Calculated properties

a-In–Ga–Zn–O with cation ratio In:Ga:Zn = 2:1:2, O atom (bonded to 2 Ga and 2 Zn; 3.22 Å from the defect) at an O vacancy holding one H (charge +1; as H on metal; the missing O was bonded to 2 In and 1 Zn; nearest metals In at 2.1 Å, Zn at 2.5 Å, Zn at 2.6 Å, In at 2.7 Å and Zn at 3.2 Å) | r2SCAN (remark: not checked against measurements; a learned potential made the glass; without the cell's charged background, about 0.2 eV higher per unit of positive charge; with the core hole its sign may differ) | O 1s binding energy shift in the initial-state approximation, relative to the O mean in the pristine film: 0.46 eV | initial-state ΔBE(O 1s) vs. the same atom without the defect: 0.11 eV
excess Sn atom dissolved in P-doped SiO2 glass with P:Si of 1:8, charge q = 0, average of all cells | DD-PBE0 on r2SCAN geometries (remark: not checked against measurements; the glass is a bond-switching model; an electronic state is unsure; a lower path may be missing) | activation barrier for moving 10 Å from the ground-state site: 3.36 eV
cubic nickel (space group Fm-3m), suspended 0.61 nm diameter [110]-oriented nanowire, periodic cell of 7 atoms, current parallel to the wire, at 300 K | PBEsol (remark: not checked against measurements) | ballistic conductance for a Fermi level shift of -0.2 eV: 7.14 G₀ | ballistic conductance for a Fermi level shift of -0.1 eV: 7.63 G₀ | ballistic conductance for a Fermi level shift of +0.1 eV: 8.40 G₀ | ballistic conductance for a Fermi level shift of +0.2 eV: 6.81 G₀
the reaction HCOOH* → COOH* + H* on Mo(110) precovered with 2.3 (Cp) per nm², 1.75 nm² cell | optB88-vdW//rev-vdW-DF2 (remark: not checked against measurements) | reaction energy E<sub>rxn</sub>, non-interacting separate adsorbates: -0.47 eV
pristine Ir(111), ordered monolayer of the thiol C6HF5S (R-SH → RS* + ½ H2, R = pentafluorophenyl), molecular coverage 3.14 nm⁻², 2 per periodic cell | optB88-vdW on rev-vdW-DF2 geometries (remark: not checked against measurements; a thicker slab probably binds a little more strongly; a ring has leant over, and binds through its carbons) | monolayer formation energy per molecule from the uncoated substrate and the vapor (negative values favorable): -1.92 eV
F⁻ attack on a Ti(OH)<sub>3</sub>-OTi(OH)<sub>3</sub> cluster representing TiO<sub>2</sub> with Ti–O bond rupture in aqueous medium, 3 extra explicit H2O, [etchant] = 1 M, incoming ligand coordinates to the metal first | ωB97M-V/SMD//B3LYP-D4 (remark: this method missed its lab check; the change with temperature is unreliable; the metal has fewer neighbors than in many solids, so may react far more easily than its film; the metal may hold too few waters; ωB97M-V's barriers on metals are below measured ones; forms with a further bridge, which can be much lower, were left out) | activation free energy at 80 °C (largest rise from the reactants or any earlier minimum): 40.0 kJ/mol | log10(k<sub>Eyring</sub>/s⁻¹) per bond at 80 °C with 1 mol/L etchant: 6.9
Ge(100) 2×1 with both atoms of every dimer bearing one H, and Cl in place of 1.6 H per nm², reaction H(surface) + 1/2 Cl2(g) → Cl(surface) + 1/2 H2(g), lateral cell area of 1.28 nm² | RPBE//r2SCAN+rVV10 (remark: r2SCAN+rVV10 missed its lab check on metals) | mean reaction energy between zero coverage and this coverage: -1.48 eV
SiI<sub>2</sub>* → SiI* + I* on Si/Ti-terminated Ti<sub>5</sub>Si<sub>3</sub>(0001) | harmonic transition-state theory on rev-vdW-DF2 (remark: this method missed its lab check on barriers; the program warned about an electronic state; further bonds break past the saddle) | log10 of the forward rate constant in s⁻¹ at 200 °C: 2.4 | log10 of the forward rate constant in s⁻¹ at 300 °C: 4.2 | log10 of the forward rate constant in s⁻¹ at 400 °C: 5.5 | log10 of the reverse rate constant in s⁻¹ at 300 °C, per site at unit coverages: -4.2 | log10 of the reactive uptake coefficient per gas-surface collision at T = 300 °C: 0.0
amorphous Ga2O3, Ga atom (neighbours O at 1.79, 1.83, 1.86 and 2.03 Å; nearest metal Ga at 3.07 Å; 2.4 Å from the defect) at interstitial H (charge +1; as a hydroxyl; nearest metals Ga at 2.4 Å, Ga at 2.4 Å, Ga at 2.6 Å, Ga at 2.7 Å and Ga at 3.4 Å) | LAK ΔSCF on r2SCAN geometries (remark: not checked against measurements; a learned potential made the glass; without the cell's charged background, about 0.2 eV higher per unit of positive charge) | Ga 2p XPS binding energy shift vs. the mean over Ga atoms in the defect-free film: 0.79 eV
the gas-phase protolysis WOCl4 + HN(CH3)2 → WO(N(CH3)2)Cl3 + HCl | ωB97X-D3(BJ) | W–Cl bond distance (reacting bond, first reactant): 2.28 angstrom | Mayer bond order (MBO) of the reactive W–Cl bond in the first reactant: 1.10 | Hirshfeld partial charge on the W atom of the first reactant: 0.69 e | reacting H-N bond distance in reactant 2: 1.01 angstrom | MBO of the reacting H–N bond in reactant 2: 0.98
amorphous oxide of In and Zn in the atomic ratio 5:1, O atom (neighbours In at 2.07 Å (which has 5 O), In at 2.15 Å (6 O), In at 2.18 Å (6 O); 2.62 Å from the defect) at an O vacancy holding one H (charge -1; as H on metal; the missing O was bonded to 4 In; nearest metals In at 1.7 Å, In at 2.4 Å, In at 2.4 Å, In at 2.8 Å and Zn at 3.4 Å) | HSE06 on r2SCAN geometries (remark: such values missed their lab check; a learned potential made the glass; metals trap two of the electrons, and in HSE06 such forms are almost never as stable as charge +1) | oxygen-17 quadrupolar coupling C_Q: 2.27 MHz | asymmetry parameter η of the electric field gradient tensor: 0.79
a-In–Ga–Zn–O with cation ratio In:Ga:Zn = 5:1:3, Zn atom (bonded to 4 O; 3.37 Å from the defect) at an O vacancy with one H 2.5 Å away (charge -1; as H on metal; the missing O was bonded to 3 In and 1 Zn; the metals nearest to the vacant site are In at 1.6 Å, In at 1.8 Å, Zn at 2.7 Å, In at 2.7 Å and In at 3.3 Å) | LAK on r2SCAN geometries (remark: such values missed their lab check; a learned potential made the glass; metals trap two of the electrons, and in HSE06 such forms are almost never as stable as charge +1) | ⁶⁷Zn NQCC (C_Q): -6.6 MHz
wurtzite aluminum nitride, Ni interstitial, q = +1, spin S = 1/2 | PBEsol | 4th shortest Ni–N interatomic distance: 2.51 angstrom
rs-GaN with 4.17 cation% Li and 4.17 cation% Ta, fully relaxed Ga<sub>44</sub>Li<sub>2</sub>Ta<sub>2</sub>N<sub>48</sub> supercell, one special quasi-random structure | r2SCAN+rVV10 | mean Bader charge on Ga atoms: 1.75 e | mean Bader charge on Ta atoms: 2.67 e | mean Bader charge on Li atoms: 0.89 e | mean Bader charge on N atoms: -1.76 e
α-quartz SiO2 (space group P3221), interstitial Ir, charge 0, spin 1/2, about C1 symmetry, nucleus: O with 2 Si at 1.61 to 1.63 Å, 2.71 Å from the atom with the most spin | HSE06 | ¹⁷O Fermi contact term: -45.1 MHz | anisotropic ¹⁷O hyperfine coupling constant b (A∥ = a + 2b): -5.43 MHz | C<sub>Q</sub>(¹⁷O): -5.30 MHz | η<sub>Q</sub>: 0.47 | Voronoi atomic spin population ρ: 0.049 electrons | N<sub>s</sub>↑ − N<sub>s</sub>↓ in the atom's PAW sphere: 0.005 electrons
3C-silicon carbide, Cr-on-Si substitution, 3C polytype, charge 0, spin 1, about Td symmetry, nucleus: C with 3 Si at 1.88 Å and 1 Cr at 1.95 Å, 1.95 Å from the atom with the most spin, mean of 4 alike | PBEsol on HSE06 geometries | ¹³C Fermi contact term a: -15.7 MHz | ¹³C anisotropic hyperfine parameter b (A∥ = a + 2b): -0.36 MHz | Voronoi atomic spin population ρ: -0.022 electrons
β-Si<sub>3</sub>N<sub>4</sub>(0001) terminated with 6.0 OH and 6.0 NH groups per nm², reaction O-H* + WF6 → O-WF5* + HF (first ligand exchange), periodic cell with a 1.50 nm² cross section | RPBE//r2SCAN+rVV10 (remark: r2SCAN+rVV10 missed its lab check on barriers; a lower path may exist) | E<sub>TS</sub> relative to the separated reactants: 1.66 eV | reverse energy barrier from the product state before desorption: 0.80 eV
gaseous SnF4(PH3), name: tetrafluoro(phosphine)tin | G0W0@ωB97X-D3(BJ)//ωB97X-D3(BJ) | ionisation energy of occupied level 1, counted from the highest, degenerate levels grouped: 12.4 eV
hexagonal Ta<sub>5</sub>N<sub>6</sub> (space group P6<sub>3</sub>/mcm), hydrogen trapped by the nitrogen vacancy, H at a site neighboring 4 Ta | PBEsol on rescaled r2SCAN geometries (remark: not checked against measurements; the real crystal is probably full of vacancies, unlike this ideal one) | binding energy of interstitial hydrogen to the vacancy excluding ZPE (positive for attraction): 1.28 eV | E<sub>b</sub>(H–vacancy) for interstitial H (positive = bound, incl. r²SCAN ZPE): 1.43 eV
GaAlSb2 (space group P-4m2), Sn on Ga's site, an ordered alloy | HSE06 (remark: this method missed its lab check) | most positive stable charge state: 1 e | lowest stable defect charge state: 0.00 e
monoclinic hafnia (space group P2<sub>1</sub>/c), Mg-on-Hf substitution paired with a S-on-O substitution, charge +1, spin 1/2, on the O site with 3 Hf at a mean 2.08 Å, about C1 symmetry, nucleus: O with 4 Hf at 2.12 to 2.37 Å, 3.14 Å from the atom with the most spin | HSE06 (remark: this charge is never the stable one) | p-projected spin magnetization within the atom's PAW sphere: 0.019 electrons
shorted wurtzite-Al<sub>0.67</sub>Sc<sub>0.33</sub>N (0001) capacitor with W(110) as the lower and Al(111) as the upper electrode, 8 cation planes thick, ordered alloy with zigzag chains of the rarer cation, bcc W and fcc Al strained to fit the film, abrupt single-domain model, polarized toward the top interface, at the interface that the polarization points toward | r2SCAN+rVV10 (remark: not checked against measurements) | vertical distance between the outermost film cations and the electrode's surface plane: 2.69 angstrom | vertical buckling in the electrode's terminating layer at the interface: 0.06 angstrom | areal Bader charge density of the nearer half of the electrode: -2.97 e/nm² | average Bader charge of the film's outermost N atoms: -2.24 e | height of the film's outermost N atom relative to its last cation plane: -0.51 angstrom
oxidation reaction between H<sub>2</sub>O<sub>2</sub>(aq) and the germanium-silicon bond of Ge(OSiH<sub>3</sub>)<sub>2</sub>(SiH<sub>3</sub>)-SiH<sub>3</sub> (cluster representation of SiGe with its native oxide on top), extra explicit H2O: 3, etchant: 1 mol/L, reaction type: multistep oxidation | LC-ωPBE-D3(BJ)/SMD//B3LYP-D4 (remark: this method missed its lab check) | free energy at 25 °C of the 1st intermediate, before bond scission, taking the separated reactants as zero: 83.1 kJ/mol | ΔG(separated reactants → intermediate 2) at 25 °C (bond cleavage with no replacement): 84.5 kJ/mol | Gibbs energy of the third transition state relative to the separated reactants (Ge-O forms, O-O breaks and 2 H transfers, 25 °C): 114.1 kJ/mol
atomic I adsorbed on Si-terminated CoSi2(111) precovered with 3.4 (EtCp) per nm², simulation cell of 1.49 nm² in the surface plane | RPBE//rev-vdW-DF2 (remark: the same calculation in rev-vdW-DF2 missed its lab check on clean surfaces; the layer has a lower arrangement that the search missed; the clean surface's cell may differ in width) | shift in adsorption energy vs. the clean surface (positive if weaker): -0.01 eV